Simulation summary

Task: estimate the r2SCAN+U result for orthorhombic O3ScV (Pnma, orthorhombic).
Answer: density 4.62 g cm⁻³ and decomposition energy (negative if stable) 32 meV atom⁻¹

Q: What does PBE give for Rb2Gd3AsS4 (R3m)?
A: The V/N is 28.0 Å3/atom.

Q: What does r2SCAN give for monoclinic P2S6Sr2 (P2_1/c, monoclinic)?
A: The V/N is 24.2 Å3/atom.

Task: estimate the PBE result for C11b Ni2Ta.
Answer: magnetization M 0.00 μ_B/atom

Q: What does r2SCAN give for monoclinic stannane (C2/c, monoclinic)?
A: The V/N is 16.4 Å3/atom.

Q: What does r2SCAN give for tetragonal BaCdSb2 (I4/mmm, tetragonal) (treated as non-magnetic)?
A: The density is 6.31 g cm⁻³, the crystal binding energy relative to isolated atoms is 2.81 eV/atom and the DOS at EF is 0.16 per eV per atom.
As measured, BaCdSb2 (SrZnBi2 type, I4/mmm) has a density of 6.56 g/cm³ (single crystal, X-ray density, X-ray diffraction).

Task: estimate the r2SCAN result for hexagonal AuBa2P (P6_3/mmc, hexagonal).
Answer: density 5.62 g cm⁻³ and crystal binding energy relative to isolated atoms 3.76 eV/atom

Task: estimate the r2SCAN result for orthorhombic Ag2BaSe4Si (I222, orthorhombic).
Answer: ε_elec from r2SCAN 6.61

Q: What does r2SCAN with independent particles and HSE06's gap, at 589 nm give for rhombohedral O4Pa2S (R-3m, rhombohedral) (gap: HSE06, wavelength: 589, thickness: 500)?
A: The refractive index at 589 nm (for photon energies below the direct gap) is 3.17 and the refractive-index anisotropy Δn at 589 nm (when below the direct energy gap) is 0.017.

Task: estimate the r2SCAN+rVV10 result for monoclinic BaCu2Se4Zr (C2/m, monoclinic).
Answer: calculated direct band gap 0.19 eV

Task: estimate the HSEsol result for galena (lead sulfide).
Answer: magnetization M 0.00 μ_B/atom

Q: What does r2SCAN give for cubic Ir2MgSe4 (Fd-3m, cubic)?
A: The formation energy per atom is -0.64 eV/atom.